Calculated properties

Crystal, Case, Method, Result
Te-doped polar orthorhombic Hf0.5Zr0.5O2 (Pca2₁) with Te on 6.25% of cation sites, "stress-free, one quasi-random Hf15Zr15Te2O64 cell", r2SCAN+rVV10, mean q_B(Te) 2.48 e; mean q_B(Hf) 2.73 e; mean q_B(Zr) 2.69 e; mean q_B(O) -1.35 e
"HfO2 (Pbcn, SG 60) with tellurium at 12.5% of cation sites", "stress-free, one quasi-random Hf28Te4O64 cell", r2SCAN+rVV10, mean q_B(Te) 2.49 e; mean q_B(Hf) 2.74 e; mean q_B(O) -1.35 e
Te-doped polar orthorhombic ZrO2 (Pca2₁) with Te on 3.12% of cation sites, "stress-free, one quasi-random Zr31TeO64 cell", r2SCAN+rVV10, mean q_B(Te) 2.48 e; mean q_B(Zr) 2.69 e; mean q_B(O) -1.34 e